Simulation summary

the gas-phase dissociative electron attachment e⁻ + ZnCl(NEt2) → Zn(NEt2) + Cl⁻ was studied in B2GP-PLYP-D3(BJ)//ωB97X-D3(BJ) (remark: not checked against measurements), where its 0 K thermochemical limit for the reaction equals 1.10 eV. Within rev-vdW-DF2, substitutional C at a lattice site 4.0 Å below the ferromagnetic Ni(111) surface (C relaxes off the site) is found to have a z(C) − z(top atoms of clean surface) of -4.91 Å, an off-center displacement of C of 1.62 Å, a distance between C and the closest Ni atom of 1.81 Å, a Bader charge of the carbon atom of -0.59 e, a change in the slab's magnetic moment of -2.9 μB and a max. host atom displacement of 0.10 Å. Within HSE06 hybrid DFT, S_O in alpha-quartz silica in #154 is found to have a nearest-neighbor S-Si distance (charge state +1) of 2.17 Å, a displacement of S from the lattice site in charge state +1 of 0.66 Å, a nearest-neighbor S-Si distance (charge state 0) of 2.06 Å, a displacement of S from the lattice site in charge state 0 of 0.64 Å, a nearest-neighbor S-Si distance (charge state -2) of 2.05 Å and a displacement of S from the lattice site in charge state -2 of 0.65 Å. Pb on Si's site at the intrinsic stacking fault on (111) in Si (silicon) in #227 (charge 0) was studied in HSE06 on r2SCAN geometries (VASP) (remark: not checked against measurements), where its segregation energy at the site closest to the fault plane (negative = bound) equals -0.081 eV. HfGe2 in Cmcm (r2SCAN structure, axes c < a < b) was studied in LAK + Boltzmann transport with a constant mean free path (remark: the same calculation in r2SCAN missed its lab check; so anisotropic that a polycrystal's value can lie far from the mean), where its ordinary low-field Hall coefficient R_H for B ∥ a at 295 K (negative for electrons) equals -26.3 ×10⁻¹⁰ m³/C, its ordinary low-field Hall coefficient R_H for B ∥ b at 295 K (negative for electrons) equals -8.30 ×10⁻¹⁰ m³/C, its ordinary weak-field Hall coefficient at 295 K with the field along the c axis (negative for electron-like carriers) equals -27.5 ×10⁻¹⁰ m³/C and its orientation-averaged normal Hall coefficient at 295 K (low field, negative for n-type conduction) equals -20.7 ×10⁻¹⁰ m³/C. Slip by 1/3[-1-123] on (11-22) in GaP (gallium phosphide) in #186 (between atomic planes 1.23 Å apart) was studied in r2SCAN meta-GGA, where its magnitude of the slip vector equals 7.412 Å. Within ωB97M-V/SMD//B3LYP-D4, the aqueous reaction H2O + [Si(OH)(BH3)(SiH3)2]⁻ → [Si(OH)2(BH3)(SiH3)]⁻ + SiH4 (undissociated molecules at 1 mol/L in pure water, no explicit solvent) (remark: checked against only a few measurements) is found to have a ΔG of reaction (25 °C) of -102.6 kJ mol⁻¹ and a reaction energy (electronic, no ZPE or thermal corrections) of -87.0 kJ mol⁻¹. O vacancy near the amorphous Al2O3/amorphous InGaZnO4 interface (5.1 Å into the amorphous Al2O3 from interface 1, at a site bonded to 4 Al) was studied in TASK (remark: one site in one model; shallow levels aren't counted; a nearby site is lower; a lower state of another sort isn't counted; a lower structure may be missing), where its charge state stable throughout the band gap of amorphous InGaZnO4 equals 2 e. The reaction Ru(tmm)(CO)3 → Ru(CO)3* + tmm* (Ru(tmm)(CO)3 = tricarbonyl(trimethylenemethane)ruthenium) at a full inhibitor layer of butanethiol (bound by BuSH → C4H9S* + H*; 5.1 per nm²) on pristine C54-TiSi2(001) (1.57 nm² cell, gas at 10 Pa) was studied in transition-state theory on r2SCAN+rVV10 (remark: not checked against measurements; a surface atom is drawn up, over an unknown barrier; from a constrained structure, not a true saddle; its electronic state is in doubt; other bonds change too; the final products' energy is unknown; the slab has a lower form; with estimated vibrations), where its log10 of the net turnover frequency in s⁻¹ at 150 °C, neglecting competing reactions equals -42.3, its log10 of the net turnover frequency in s⁻¹ at 250 °C, neglecting competing reactions equals -34.6 and its log10 of the net turnover frequency in s⁻¹ at 350 °C, neglecting competing reactions equals -29.4. Within r2SCAN+rVV10 on rescaled rev-vdW-DF2 geometries, Si in place of one Nb atom 4.6 Å below the Nb(110) surface (remark: the same calculation in rev-vdW-DF2 missed its lab check on pure metals) is found to have a Si_Nb defect formation energy with chemical potentials from solid Si and solid Nb of -1.25 eV. gaseous ZrCp2(NEtMe)2 was studied in PBE0-D3(BJ), where its shortest Zr-C distance, centre to ligand equals 2.536 Å, its longest Zr–C coordination distance at the Zr center equals 2.585 Å, its Zr-L bond length (L bound through N) equals 2.089 Å, its intrinsic atomic orbital charge on the central Zr equals 1.31 e and its Bader charge of the central Zr atom equals 2.23 e. O_i in alpha-alumina (net spin 0 μB at charge 0 and 1 μB at charge -1) was studied in HISS + one-dimensional multiphonon theory with HSE06 coupling (remark: one charge is never the lowest (negative U); from an extrapolated curve; other routes probably dominate; such values missed their lab check badly, and real capture can be far faster), where its direct NMP electron capture cross section, 300 K, charge state 0 equals 1.2e-19 cm².